At the DFT (PBEsol) level, GeZr (P6$_{3}$/mmc) shows a formation energy per atom of -0.62 eV per atom. At the optPBE-vdW level, GaIn$_{2}$SeTe$_{2}$ (P$\bar{3}$m1) shows a formation energy per atom of -0.33 eV per atom. According to DFT (PBEsol), AlMgPd$_{2}$ (Fm$\bar{3}$m) has a formation energy per atom of -0.82 eV per atom. According to DFT (LDA), AsPTaV (Imm2) has a formation energy per atom of -0.79 eV per atom. According to r²SCAN+rVV10+SOC, AgAl$_{2}$Cu$_{2}$ (Cm) has a formation energy per atom of -0.10 eV per atom. At the DFT (r2SCAN) level, Al$_{2}$AsB$_{2}$P$_{3}$ (P3m1) shows a formation energy per atom of -0.27 eV per atom. At the AM05 level, AlCdGaSc (Pmmm) shows a formation energy per atom of -0.41 eV per atom. According to DFT (LDA), BrClILi$_{3}$ (Cc) has a formation energy per atom of -1.75 eV per atom. At the MACE-MPA-0 (machine-learned potential) level, AgSn$_{3}$Sr (I4mm) shows a formation energy per atom of -0.34 eV per atom. At the DFT (r2SCAN) level, CaPPt$_{3}$ (P4mm) shows a formation energy per atom of -0.97 eV per atom. According to DFT (PBEsol), Ag$_{2}$Ga$_{3}$LiO$_{6}$ (C2/m) has a formation energy per atom of -1.47 eV per atom. At the PET-MAD-S 1.6+D3(BJ) (machine-learned potential) level, F$_{6}$InRh (R$\bar{3}$) shows a formation energy per atom of -2.30 eV per atom. At the DFT (r2SCAN) level, Ba2AlNi3Ge4 (C222) shows a formation energy per atom of -0.45 eV per atom. According to PET-OMat-S (machine-learned potential), Rb2SBr6 (Fm-3m) has a formation energy per atom of -0.95 eV per atom. According to r²SCAN+SOC, As$_{2}$Bi$_{2}$STe$_{5}$ (R3m) (remark: doubtful: it includes the strain energy of another functional's geometry) has a formation energy per atom of -0.06 eV per atom. At the hybrid DFT (HSE06) level, SSn$_{3}$ (R$\bar{3}$c) shows a formation energy per atom of 0.12 eV per atom. According to hybrid DFT (HSE06), AlAu$_{2}$Cd (P4/mmm) has a formation energy per atom of -0.21 eV per atom. According to DFT (PBEsol), In$_{3}$Sc$_{3}$Si$_{2}$Zn (P$\bar{6}$2m) has a formation energy per atom of -0.42 eV per atom. At the SCAN level, TaRhPt2 (P4/mmm) (remark: doubtful: it includes the strain energy of another functional's geometry) shows a formation energy per atom of -0.79 eV per atom. At the DFT (r2SCAN) level, Ba$_{2}$Cd$_{2}$Cu$_{2}$S$_{5}$ (C2/m) shows a formation energy per atom of -1.27 eV per atom. At the DFT (PBEsol) level, Ag$_{4}$P$_{2}$Sr (R$\bar{3}$m) shows a formation energy per atom of -0.30 eV per atom. At the DFT (r2SCAN) level, Ga$_{2}$Hg$_{2}$O$_{5}$ (R3m) shows a formation energy per atom of -1.12 eV per atom. According to DFT (LDA), InSc$_{8}$ (I4/mmm) (remark: doubtful: it includes the strain energy of another functional's geometry) has a formation energy per atom of -0.07 eV per atom. According to SOGGA, ZnHg2Te3 (I-4m2) has a formation energy per atom of -0.19 eV per atom. At the PET-MAD-S 1.6 (machine-learned potential) level, AlMo$_{6}$Ru (Pm$\bar{3}$) shows a formation energy per atom of -0.14 eV per atom. According to MACE-MPA-0 (machine-learned potential), LaIr2Al3 (P6/mmm) has a formation energy per atom of -0.79 eV per atom. At the DFT (LDA) level, SnTi$_{2}$Zn (P4/mmm) shows a formation energy per atom of -0.35 eV per atom. At the revTPSS level, Al$_{5}$As$_{2}$Ga$_{2}$Sb$_{5}$ (R3m) (remark: doubtful: it includes the strain energy of another functional's geometry) shows a formation energy per atom of -0.16 eV per atom. At the DFT (PBEsol) level, F$_{6}$MnTi (P$\bar{1}$) shows a formation energy per atom of -3.02 eV per atom. At the DFT (PBEsol) level, AsB$_{2}$In$_{5}$Sb$_{6}$ (R3m) shows a formation energy per atom of 0.23 eV per atom. According to AM05, Ge$_{2}$NiRuSr (I$\bar{4}$m2) has a formation energy per atom of -0.49 eV per atom. According to TM, HfRuSc$_{4}$ (P4/mmm) has a formation energy per atom of -0.17 eV per atom.